First-principles data

- F adlayer on the Si-terminated C54 TiSi$_{2}$(111) surface, cell cross-section 1.36 nm^2: RPBE//rev-vdW-DF2 (remark: not checked against measurements) mean formation energy per adsorbate (0.7 per nm², against F2(g)) -3.69 eV
- silicon vacancy in free-standing single-layer WSi$_{2}$N$_{4}$: r²SCAN+rVV10 (remark: a shallow level, mostly set by the cell's size; depends on the cell's size; such values missed their lab check) transition level above valence band (0/-1) 0.11 eV, transition level below conduction band (0/-1) 2.13 eV, transition level relative to the vacuum level (0/-1) -5.11 eV
- V_O near the a-Al$_{2}$O$_{3}$/a-InGaZnO$_{4}$ interface, 0.2 Å into the amorphous InGaZnO4 from interface 1, total charge +1, reaction: H in the O vacancy → the vacancy + H on a nearby anion: r²SCAN (remark: one path at one site in one model; the products have a lower arrangement; not checked against measurements) reverse barrier 1.14 eV, reaction energy (final less initial state) 0.46 eV
- α-quartz SiO2(0001) with 9.7 geminal silanols per nm², Cl atom (bonded to Mo; one of 4 alike) of intact adsorbed MoOCl4, coverage 0.70 per nm²: r²SCAN on r²SCAN+rVV10 geometries Bader charge of Cl (ground state) -0.45 e, Bader charge of Cl (with the core hole, counting its charge) 0.10 e, adsorbate's gain of Bader electrons with the core hole (which overstates the charge transfer) 0.08, range of the initial-state Cl 2p3/2 shifts over the like atoms (highest less lowest) 0.13 eV
- non-crystalline SiO$_{2}$ with 1 mol of OH per 6 mol of Si (simulation cell Si$_{36}$O$_{75}$H$_{6}$), reaction Si-O + HF → Si-F + H-O of one molecule with one Si-O bond, on average for 3 bonds taken as representative: r²SCAN+rVV10 (remark: barely checked against measurements; the glass is a bond-switching model; probably about 0.2 eV too low, to judge by coupled cluster on molecules; at some sites the attacked bond doesn't fully break) transition-state energy (relative to the free gas and the empty glass) 0.89 eV, activation barrier (from the molecule's lowest state beside the bond) 1.12 eV
- Mo in Im-3m, jump of one solute Re atom into a neighboring Mo vacancy, 2.73 Å jump with fractional vector 0.5, 0.5, 0.5: RPBE (remark: not checked against measurements) energy barrier 1.39 eV
- amorphous indium gallium oxide with an atomic In:Ga ratio of 3:1, O atom (of those within 4 Å) whose 1s level changes most at an O vacancy holding one H (charge +1): HSE06 ΔSCF on r²SCAN geometries (remark: not checked against measurements; a learned potential made the glass; without the cell's charged background, about 0.2 eV higher per unit of positive charge; some sites include a lasting rearrangement of the glass) core-level O 1s binding-energy shift (relative to its element's mean in the defect-free film, mean over 12 sites) 0.05 eV, core-level O 1s binding-energy shift (relative to its element's mean in the defect-free film, lowest of 12 sites) -0.53 eV, core-level O 1s binding-energy shift (relative to its element's mean in the defect-free film, highest of 12 sites) 0.59 eV, core-level O 1s binding-energy shift (relative to its element's mean in the defect-free film, mean over the 3 sites where it's bonded to 2 In and 1 Ga) -0.05 eV, core-level O 1s binding-energy shift (relative to its element's mean in the defect-free film, mean over the 4 sites where it's bonded to 4 In) -0.13 eV
- amorphous gallium zinc oxide with an atomic Ga:Zn ratio of 1:5, Ga atom (neighbours O at 1.84, 1.90 and 1.92 Å; H at 1.57 Å; nearest metal Zn at 2.81 Å; 1.57 Å from the defect) at an O vacancy holding one H (charge 0; as H on metal; the missing O was bonded to 1 Ga and 2 Zn; nearest metals Ga at 1.6 Å, Zn at 2.1 Å, Zn at 2.9 Å, Zn at 3.1 Å and Zn at 3.5 Å): HSE06 on r²SCAN geometries (remark: a learned potential made the glass; this form is never the stable one in HSE06) net s spin on the atom (in its PAW sphere) 0.001 electrons, net p spin on the atom (in its PAW sphere) 0.005 electrons, net d spin on the atom (in its PAW sphere) 0.000 electrons
- O vacancy next to 2 substitutional N on 2 neighboring O sites, near the interface of amorphous HfO$_{2}$ on amorphous In$_{2}$O$_{3}$, 2.4 Å into the a-In$_{2}$O$_{3}$ from interface 1: TASK (remark: one site in one model; the glass itself may hold the carrier; a nearby site is lower; a lower state of another sort isn't counted; the same calculation in HSE06 missed its lab check) transition level above valence band of amorphous In2O3 (+4/+3) 0.34 eV, transition level above valence band of amorphous In2O3 (+3/+2) 0.80 eV
- clean Cu$_{2}$O(111), surface O atom (bonded to 4 Cu; 2.5 Å below the surface's top heavy atom; one of 4 alike): r²SCAN ΔSCF on r²SCAN+rVV10 geometries (remark: its lab check passed, but had no case like this; another termination may be more stable; the surface is metastable, as it has a lower form) core-level O 1s binding energy (from the vacuum level, calibrated to one measured line) 535.58 eV, core-level O 1s binding-energy shift (relative to the substrate's own line) -0.16 eV, initial-state part of the O 1s shift (relative to the substrate's own line) -0.09 eV, final-state (screening) part of the O 1s shift (relative to the substrate's own line) -0.07 eV
- amorphous indium gallium oxide with an atomic In:Ga ratio of 1:2, O atom (bonded to 2 In and 2 Ga at 1.86 to 2.20 Å), undefected host, quenched structure no. 1: LAK on r²SCAN geometries (remark: such values missed their lab check; a learned potential made the glass) quadrupole coupling C_Q of ¹⁷O -2.58 MHz
- the reaction RuO3(OH)* → RuO4* + H* on Ru(10-11): rev-vdW-DF2 (remark: this method puts whole depositions too far uphill; a bond is so stretched that an adsorbate may be little more than its pieces) reaction energy (each species adsorbed separately) -0.20 eV
- one Mn atom on free-standing monolayer 1H-WS2 with two neighbouring empty S columns: rev-vdW-DF2 on r²SCAN+rVV10 geometries (remark: the same calculation in r2SCAN+rVV10 missed its lab check) binding energy (at its deepest site, against the free atom, positive if bound) 3.21 eV, energy relative to the free atom (at the transition state for passing through) -1.13 eV, energy relative to an adatom on the pristine sheet (at its deepest site) -2.77 eV, energy relative to an adatom on the pristine sheet (at the transition state for passing through) -0.69 eV
- AlMe3 adsorbed on W(110), with half a layer of O in threefold hollows (2×1), coverage 0.88 per nm², intact: r²SCAN+rVV10 (remark: not checked against measurements; at best metastable, as a reacted form is lower in r2SCAN+rVV10) adsorption energy (against half a free Al2Me6 molecule) -0.79 eV
- amorphous WO3 with 4.1 OH per nm² (a model of tungsten's native oxide), reaction MoCl5 → MoCl4* + Cl* at a full inhibitor layer of (dimethylamino)trimethylsilane (bound by SiMe3(NMe2) + H* → SiC3H9* + C2H7N; 2.7 per nm²), 1.46 nm² cell: HSE06-D3(BJ)//r²SCAN+rVV10 (remark: not checked against measurements; a surface atom is drawn up, over an unknown barrier; one patch of a glass that a learned potential made) reaction energy (from the separated reactants to the adsorbed products) -0.55 eV
- rock salt AlN with Ca on 16.7% of the cation sites and Si on 16.7% of the cation sites, stress-free, one quasi-random Al32Ca8Si8N48 cell: r²SCAN (remark: the same calculation in r2SCAN+rVV10 missed its lab check) energy relative to the wurtzite phase 446.7 meV per formula unit
- Ti_5 cluster on the clean TiN(100) surface, lowest-lying isomer found, unreacted with the support: RPBE (remark: the same calculation in r2SCAN+rVV10 missed its lab check) binding energy per atom against isolated adatoms (positive if bound) 1.29 eV, energy per atom relative to the bulk metal 1.06 eV, binding energy per atom against free atoms (positive if bound) 3.75 eV, energy to split into adsorbed clusters of 3 and 2 atoms 2.22 eV
- inverse perovskite Ba3PbO in Pm-3m, r2SCAN structure: LAK + Boltzmann transport with a constant relaxation time (remark: the same calculation in r2SCAN missed its lab check on Hall coefficients for a constant mean free path; without dispersion, so weakly bound layers or chains may lie too far apart; its Fermi surface is small, so slight doping could change this greatly; it has a gap, or nearly one, in some functional, so may be no metal; the mean Hall coefficient's sign depends on the scattering that is assumed; may not be converged) ordinary weak-field Hall coefficient at 295 K (negative if electron-like) -84.1 ×10⁻¹⁰ m³/C
- 3C-SiC in F$\bar{4}$3m, Sn replacing Si (SnSi), charge state q = 0: r²SCAN + T-matrix and Boltzmann transport (remark: this method missed its lab check; may not be converged in the phonon mesh; rough, as it's largely extrapolated to long waves) lattice thermal conductivity at 300 K (1e21 defects/cm³) 72.7 W/(m K)
- gaseous Re(OH)3, name: trihydroxorhenium: B2GP-PLYP-D3(BJ)//ωB97X-D3(BJ) (remark: the singlet is spin-contaminated, so the true gap is probably about twice this) electronic energy of the singlet relative to the triplet 0.42 eV
- wurtzite ZnO doped with 50% Mg on the cation sites, with the dopants aligned in continuous columns along the c axis, unstrained Zn$_{24}$Mg$_{24}$O$_{48}$ supercell: LDA (remark: not checked against measurements) static permittivity perpendicular to c (at fixed strain) 6.92, static permittivity along c (at fixed strain) 7.88
- reactant complex (RC) for the ligand-exchange reaction WF$_{6}$ + SiH$_{3}$N(CH$_{3}$)$_{2}$ → W(N(CH$_{3}$)$_{2}$)F$_{5}$ + SiH$_{3}$F in the gas phase, calculated as a singlet: PBE0-D3(BJ)//ωB97X-D3(BJ) (remark: not checked against measurements) enthalpy at 298 K relative to the separated reactants -15.2 kJ/mol
- S-segregated Rh(111)/TiN(001) coincidence interface, substitution at the most compressed Rh site, coverage one solute per 1.00 nm², 16 and 11 surface cells matched, relative rotation 4.3°, TiN strained 2.4% and -0.8%: r²SCAN (remark: not checked against measurements; an idealized interface, with no sites tried inside the TiN) segregation energy from a substitutional site in bulk Rh (negative if bound) -0.28 eV
- melt-quenched amorphous InGaZnO$_{4}$ (quench rate 3 K/ps), O atom (bonded to 1 In, 1 Ga and 1 Zn; 3.90 Å from the defect) at interstitial H (charge -1; as H on metal; nearest metals In at 1.8 Å, Zn at 1.9 Å, Zn at 2.1 Å, Zn at 2.3 Å and In at 3.2 Å): LAK on r²SCAN geometries (remark: such values missed their lab check; a learned potential made the glass; usually not the lowest form at this charge; includes a lasting rearrangement of the glass) quadrupole coupling C_Q of ¹⁷O 4.73 MHz